When LaNa2PrS4 [P2/m, monoclinic] is calculated with r2SCAN+rVV10 shifted to the HSE06 gap, the refractive index n at 589 nm for polarisation normal to (100) is 2.27, the n (E ∥ c, λ = 589 nm) is 2.41 and the index of refraction along b at a wavelength of 589 nm is 2.41. When NH4C2HO4 [P21/c] is calculated with r2SCAN+rVV10 shifted to the HSE06 gap, the principal index of refraction at λ = 589 nm with vibration direction 40° from c is 1.42, the refractive index at 589 nm in a direction 49° from the a axis is 1.58 and the index of refraction along b at a wavelength of 589 nm is 1.71. When AgBaCr2O8 [P-1, triclinic] is calculated with r2SCAN shifted to the HSE06 gap, the principal index of refraction at λ = 589 nm with vibration direction 31° from c is 1.51, the RI at 589 nm (vibration direction 51° from b) is 2.22 and the RI at 589 nm (vibration direction 45° from b) is 2.48. We ran r2SCAN shifted to the HSE06 gap on NaNdP2S6 [P-1] and found that its RI at 589 nm (vibration direction 46° from b) is 2.26, its refractive index at 589 nm in a direction 36° from the a axis is 2.35 and its principal index of refraction at λ = 589 nm with vibration direction 36° from c is 2.47. When Ba4Mn3O12Ti [R-3m, rhombohedral] is calculated with r2SCAN+U shifted to the HSE06 gap, the real part of the refractive index at 589 nm with the electric field perpendicular to c is 2.34 and the n (E ∥ c, λ = 589 nm) is 2.46. We ran r2SCAN shifted to the HSE06 gap on CEr2N2O2 [P-3m1, trigonal] and found that its real part of the refractive index at 589 nm with the electric field perpendicular to c is 1.85 and its n (E ∥ c, λ = 589 nm) is 2.22. We ran r2SCAN+rVV10 shifted to the HSE06 gap on C10H4I2O3 [P-1, triclinic] and found that its refractive index at 589 nm in a direction 24° from the a axis is 1.72, its principal index of refraction at λ = 589 nm with vibration direction 41° from c is 2.25 and its RI at 589 nm (vibration direction 32° from b) is 2.29. When BaCu2F6 [P21/m, monoclinic] is calculated with r2SCAN shifted to the HSE06 gap, the principal index of refraction at λ = 589 nm with vibration direction 31° from c is 1.47, the index of refraction along b at a wavelength of 589 nm is 1.51 and the refractive index at 589 nm in a direction 31° from the a axis is 1.53. We ran r2SCAN shifted to the HSE06 gap on lutetium pyrosilicate (Lu2Si2O7) [P43212, tetragonal] and found that its real part of the refractive index at 589 nm with the electric field perpendicular to c is 1.80 and its n (E ∥ c, λ = 589 nm) is 1.79. In experiments on Lu2Si2O7 (C2/m), the refractive index is 1.74 (Ce-doped). We ran r2SCAN shifted to the HSE06 gap on Na2Cu3Ge4O12 [P-1] and found that its RI at 589 nm (vibration direction 48° from b) is 1.72, its principal index of refraction at λ = 589 nm with vibration direction 39° from c is 1.85 and its refractive index at 589 nm in a direction 43° from the a axis is 1.87. We ran r2SCAN+rVV10 shifted to the HSE06 gap on K2S6Sc2Sn [C2/m, monoclinic] and found that its index of refraction at 589 nm for light polarized perpendicular to the ab-plane is 2.26, its index of refraction along b at a wavelength of 589 nm is 2.59 and its refractive index n along [100] at λ = 589 nm is 2.60. When C4H6Cl4Cu4N4 [P21/c] is calculated with r2SCAN+rVV10 shifted to the HSE06 gap, the principal index of refraction at λ = 589 nm with vibration direction 26° from c is 1.71, the refractive index at 589 nm in a direction 18° from the a axis is 1.42 and the index of refraction along b at a wavelength of 589 nm is 1.66. We ran r2SCAN+rVV10 shifted to the HSE06 gap on C17H17ClN2O2 [Pc, monoclinic] and found that its index of refraction along b at a wavelength of 589 nm is 1.59, its index of refraction at 589 nm for light polarized perpendicular to the ab-plane is 1.87 and its refractive index n along [100] at λ = 589 nm is 2.52. When BaMo2(P2O7)2 [C2/c] is calculated with r2SCAN+U shifted to the HSE06 gap, the principal index of refraction at λ = 589 nm with vibration direction 48° from c is 1.78, the index of refraction along b at a wavelength of 589 nm is 1.80 and the refractive index at 589 nm in a direction 34° from the a axis is 1.81. We ran r2SCAN+rVV10 shifted to the HSE06 gap on gadolinium(III) iodide (GdI3) [C2/m, monoclinic] and found that its index of refraction at 589 nm for light polarized perpendicular to the ab-plane is 2.11, its refractive index n along [100] at λ = 589 nm is 2.15 and its index of refraction along b at a wavelength of 589 nm is 2.15. When Cu2FeGeS4 [I-4, tetragonal] is calculated with r2SCAN shifted to the HSE06 gap, the real part of the refractive index at 589 nm with the electric field perpendicular to c is 3.41 and the n (E ∥ c, λ = 589 nm) is 3.26. We ran r2SCAN+rVV10 shifted to the HSE06 gap on Br5Ca2Na [Cmcm, orthorhombic] and found that its refractive index n along [100] at λ = 589 nm is 1.71, its index of refraction along b at a wavelength of 589 nm is 1.72 and its n (E ∥ c, λ = 589 nm) is 1.73. When CaSn2Te3 [P-3m1, trigonal] is calculated with r2SCAN+rVV10 shifted to the HSE06 gap, the real part of the refractive index at 589 nm with the electric field perpendicular to c is 5.89 and the n (E ∥ c, λ = 589 nm) is 5.55. When K3NaCo2Cl8 [P-3m1] is calculated with r2SCAN+U+rVV10 shifted to the HSE06 gap, the real part of the refractive index at 589 nm with the electric field perpendicular to c is 1.63 and the n (E ∥ c, λ = 589 nm) is 1.66. We ran r2SCAN shifted to the HSE06 gap on RbNdBeF6 [P21/m] and found that its principal index of refraction at λ = 589 nm with vibration direction 55° from c is 1.46, its refractive index at 589 nm in a direction 32° from the a axis is 1.47 and its index of refraction along b at a wavelength of 589 nm is 1.47. When NH4V(NH3)O(PO4) [P21] is calculated with r2SCAN+U+rVV10 shifted to the HSE06 gap, the principal index of refraction at λ = 589 nm with vibration direction 29° from c is 1.65, the index of refraction along b at a wavelength of 589 nm is 1.69 and the refractive index at 589 nm in a direction 29° from the a axis is 1.78. When Fe3Mn2NbO24P6 [R3, rhombohedral] is calculated with r2SCAN+U shifted to the HSE06 gap, the real part of the refractive index at 589 nm with the electric field perpendicular to c is 1.84 and the n (E ∥ c, λ = 589 nm) is 1.87. We ran r2SCAN shifted to the HSE06 gap on Rb2MnFe(CN)6 [R-3m] and found that its real part of the refractive index at 589 nm with the electric field perpendicular to c is 1.73 and its n (E ∥ c, λ = 589 nm) is 1.70. We ran r2SCAN+rVV10 shifted to the HSE06 gap on F3InSn [P21/m, monoclinic] and found that its refractive index n at 589 nm for polarisation normal to (100) is 2.10, its n (E ∥ c, λ = 589 nm) is 2.20 and its index of refraction along b at a wavelength of 589 nm is 2.81. When B2O9S2 [C2, monoclinic] is calculated with r2SCAN+rVV10 shifted to the HSE06 gap, the refractive index at 589 nm in a direction 3° from the a axis is 1.62, the index of refraction along b at a wavelength of 589 nm is 1.63 and the RI at 589 nm (close to the ab-plane normal) is 1.65. We ran r2SCAN shifted to the HSE06 gap on Ba6O15Pd5 [C2, monoclinic] and found that its principal index of refraction at λ = 589 nm with vibration direction 39° from c is 2.32, its index of refraction along b at a wavelength of 589 nm is 2.34 and its refractive index at 589 nm in a direction 32° from the a axis is 2.62. When zirconium diselenide (ZrSe2) [P21/m, monoclinic] is calculated with r2SCAN shifted to the HSE06 gap, the principal index of refraction at λ = 589 nm with vibration direction 12° from c is 3.82, the index of refraction along b at a wavelength of 589 nm is 4.31 and the refractive index at 589 nm in a direction 30° from the a axis is 4.75. When SrGe3Cl8 [Cm] is calculated with r2SCAN+rVV10 shifted to the HSE06 gap, the refractive index at 589 nm in a direction 27° from the a axis is 1.99, the principal index of refraction at λ = 589 nm with vibration direction 11° from c is 2.09 and the index of refraction along b at a wavelength of 589 nm is 2.43. When Cs2Pm2PuS6 [C2/m] is calculated with r2SCAN+rVV10 shifted to the HSE06 gap, the RI at 589 nm (close to the ab-plane normal) is 2.10, the refractive index at 589 nm in a direction 30° from the a axis is 2.32 and the RI at 589 nm (vibration direction 30° from b) is 2.37. When BaPdSe4Y2 [Cmcm, orthorhombic] is calculated with r2SCAN+rVV10 shifted to the HSE06 gap, the refractive index n along [100] at λ = 589 nm is 3.04, the index of refraction along b at a wavelength of 589 nm is 2.86 and the n (E ∥ c, λ = 589 nm) is 3.09. When Mg2Ga2Se2S3 [P-3m1] is calculated with r2SCAN+rVV10 shifted to the HSE06 gap, the real part of the refractive index at 589 nm with the electric field perpendicular to c is 2.50 and the n (E ∥ c, λ = 589 nm) is 2.54. We ran r2SCAN+rVV10 shifted to the HSE06 gap on C16H28Mg3N2O24 [P-1] and found that its n(589 nm) nearly ⊥ bc is 1.48, its RI at 589 nm (vibration direction 5° from b) is 1.77 and its RI at 589 nm (close to the ab-plane normal) is 1.79.